First-principles data

PBEsol on HSE06 geometries predicts that C incorporated on the N sublattice adjacent to C incorporated on the N sublattice (C_N–C_N) in hexagonal BN (at the measured lattice, charge +1, spin 1/2, about C2v symmetry, nucleus: C with 3 B at 1.51 to 1.54 Å, part of the defect and with the most spin, mean of 2 alike) has an A_iso(¹³C) of 8.31 MHz, an anisotropic ¹³C HFC A_aniso (A∥ = A_iso + 2A_aniso) of 16.5 MHz and an integrated spin magnetization in the atom's Voronoi volume of 0.186 electrons.
ωB97M-V//r2SCAN+rVV10 gives ZrCl4 on clean 4H-SiC(11-20) (coverage 0.93 per nm², intact) (remark: the same calculation in r2SCAN+rVV10 missed its lab check) an adsorbate binding energy Eb (more negative = stronger binding) of -3.24 eV.
r2SCAN on r2SCAN+rVV10 geometries gives a Cl atom (in Cl3Si; bonded to Si, and to Pt of the surface) of reacted SiHCl3 (split into Cl3Si (on Pt) and H (on Pt)) on bare Pt(111) slab (coverage 0.94 per nm²) (remark: other products may be lower) a ground-state Bader charge of Cl of -0.66 e, an atoms-in-molecules (AIM) charge on Cl with the core vacancy present and its charge counted of -0.05 e and a change in adsorbate Bader electron population from the ground state to the core-hole state (overestimates electron transfer) of 0.57.
r2SCAN on HSE06 geometries gives Sc incorporated on the Zr sublattice adjacent to Cl incorporated on the O sublattice (Sc_Zr–Cl_O) in monoclinic ZrO2 (P21/c) (charge +1, spin 1/2, on the O site with 3 Zr at a mean 2.09 Å, about C1 symmetry, nucleus: O with 3 Zr at 2.04 to 2.17 Å, 2.65 Å from the atom with the most spin) (remark: this charge is never the stable one) a ¹⁷O quadrupole coupling constant of -1.00 MHz and an integrated spin magnetization in the atom's Voronoi volume of 0.063 electrons.
r2SCAN on HSE06 geometries gives an O vacancy adjacent to an O vacancy (V_O–V_O) in tetragonal GeO2 (charge +1, spin 1/2, about C2h symmetry, nucleus: Ge with 4 O at 1.86 to 1.97 Å, with the most spin, mean of 2 alike) a ⁷³Ge quadrupolar coupling constant of 54.7 MHz and an integrated spin magnetization in the atom's Voronoi volume of 0.258 electrons.
transition-state theory on r2SCAN+rVV10 gives the reaction Ga-O + NH3 → Ga-NH2 + H-O of one molecule with one Ga-O bond in InGaZnO4 with an amorphous structure (at one 2 Å bond picked for a low transition state, with the attacked Ga bonded to 5 O, and the leaving O to 2 Ga and 2 In at angles of 93°, 100° and 121° to the bond) (remark: not checked against measurements; a learned potential made the glass; other bonds change too; may be several orders of magnitude too high; the search is unsure in glasses with a metal; rough, as the saddle's unstable mode wasn't resolved; the attacked bond doesn't fully break; no tunnelling or back reaction) a log10 per-bond rate (s⁻¹, equilibrated with 1 bar of gas, 25 °C) of -5.3.
r2SCAN+rVV10 gives the etch step *AlF + HCl(g) → *AlF-Cl + H (on 1 N), where Cl is shared with Al (HCl splitting its H-Cl bond) on AlN(0001), with three F for every four top Al atoms (at a site with one Al that starts bonded to F at 1.67, N at 1.91, N at 1.93 and N at 1.93 Å, 1.00 nm² cell) (remark: other bonds change too; the polar slab has an unscreened field; the product isn't quite the equation's) a vibrational zero-point correction to the product energy with respect to the infinitely separated reactants of 0.13 eV.
r2SCAN gives a Zn atom (bonded to 4 O; 2.12 Å from the defect) at an O vacancy (charge 0; the missing O was bonded to 5 Zn; nearest metals Zn at 1.7 Å, Zn at 1.8 Å, Zn at 2.0 Å, Zn at 2.1 Å and Zn at 2.5 Å) in amorphous In-Zn-O with In:Zn = 1:2 (remark: such values missed their lab check; a learned potential made the glass; it may ionize in a larger cell) a C_Q (e²qQ/h) of ⁶⁷Zn of 21.3 MHz and a ηQ of 0.74.
RPBE//rev-vdW-DF2 predicts that adsorbed SiH2I2 on the silicon-terminated (10-12) surface of TaSi2 already bearing 7.9 CH3O per square nanometer (1.53 nm² cell) (remark: the same calculation in rev-vdW-DF2 missed its lab check on clean surfaces; the surface itself rearranges; the layer rearranges into a lower form than its reference; an adsorbed state may be short-lived; it may split as it lands; the layer has a lower arrangement that the search missed; the search may have missed a lower arrangement of the layer; may include a further rebuilding of the surface; it binds differently on the clean surface) has an adsorption energy relative to that on the clean surface (positive = destabilized) of 0.16 eV.
r2SCAN predicts that a Zn atom (bonded to 5 O; 3.79 Å from the defect) at an O vacancy holding one H (charge -1; as H on metal; the missing O was bonded to 1 In and 2 Ga; nearest metals Ga at 1.9 Å, In at 2.0 Å, Ga at 2.5 Å, Zn at 2.7 Å and In at 3.1 Å) in a-InGaZnO (In:Ga:Zn = 1:2:1) (remark: not checked against measurements; a learned potential made the glass; metals trap two of the electrons, and in HSE06 such forms are almost never as stable as charge +1; includes a lasting rearrangement of the glass; without the cell's charged background, about 0.2 eV higher per unit of positive charge; with the core hole its sign may differ) has an initial-state chemical shift of the Zn 1s binding energy from its mean in the defect-free film of -0.34 eV and an initial-state Zn 1s core-level binding energy shift relative to the same atom in the defect-free structure of 0.07 eV.
RPBE//r2SCAN+rVV10 gives the reaction PH2C(CH3)3(g) → PH2* + C(CH3)3* (dissociative adsorption) at the two atoms of one dimer (bare Si and bare Si) on Si(001)-(2×1) with all other surface sites capped by Cl (2.36 nm² cell) (remark: not checked against measurements) a pre-reaction adsorption energy, negative when bound of -0.90 eV and an E_rxn (product vs. separated reactants) of -0.63 eV.
ωB97X-D3(BJ) predicts that the gas-phase abstraction MoH2(EtCp)2 + CH3 → MoH2(cyclo[C(CHCH3)CHCHCHCH])(EtCp) + CH4 has a Hirshfeld partial charge on the Mo atom of the first product of 0.36 e, a length of the new carbon–hydrogen bond in the second reaction product of 1.10 Å, a second-product Mayer bond order for the newly created C–H bond of 1.00 and a net charge on C in the second product from Hirshfeld population analysis of -0.17 e.
transition-state theory on rev-vdW-DF2//r2SCAN+rVV10 predicts that the etch step (*N)2(*NH)SiF + HCl(g) → (*N)(*NH)SiClF + *NH (HCl breaking the Si-N back bond (to *N)) on β-Si3N4(0001) with 6.0 NH2 and 6.0 NH per nm² (1.50 nm² cell) (remark: r2SCAN+rVV10 missed its lab check on barriers; a higher saddle may lie on the way; the saddle covers only a later part of the step) has a log10(rate/s⁻¹) per free site, from the gas at 1 Torr and 250 °C of -13.5, a log10(rate/s⁻¹) per free site, from the gas at 1 Torr and 600 °C of -7.1, a log10 of the unimolecular rate constant in s⁻¹ at 25 °C, adsorbed state to transition state of -29.5, a log10 of the unimolecular rate constant in s⁻¹ at 250 °C, adsorbed state to transition state of -11.2 and a log10 of the unimolecular rate constant in s⁻¹ at 600 °C, adsorbed state to transition state of -1.5.
rev-vdW-DF2 gives RhCl(CO)2 adsorbed on Si-terminated MnP-structured RhSi(011) (b < a < c) precovered with 12.6 Si nm⁻² (1.58 nm² cell) (remark: the surface itself rearranges; an adsorbed state may be short-lived; it may split as it lands; the search may have missed a lower arrangement of the layer) a net adsorbate charge (Bader partitioning of the electron density) of -1.04 e, a ΔΦ (after minus before adsorption) of 0.06 eV and a highest-frequency harmonic mode of the adsorbate of 2012 cm^-1.
r2SCAN+rVV10//rev-vdW-DF2 gives the elementary step AlCl3* → AlCl2* + Cl* on the Al termination of Al3Ti(110) at 8.6 nm⁻² Br precoverage (1.4 nm² cell) (remark: the same calculation in rev-vdW-DF2 missed its lab check on clean surfaces' barriers; the layer has a lower arrangement that the search missed; the surface itself rearranges; the layer rearranges into a higher form than its reference, and a lower one may exist; may include a further rebuilding of the surface; only an estimate, as no saddle converged) a transition-state energy referenced to the vapor-phase reactant of 0.47 eV.
HISS gives oxygen vacancy in amorphous Ga–Zn–O (Ga:Zn = 5:1) (remark: a learned potential made the glass; not checked against measurements) a standard deviation across samples of the long-range diffusion barrier starting from the lowest-energy site, charge +2 of 0.24 eV.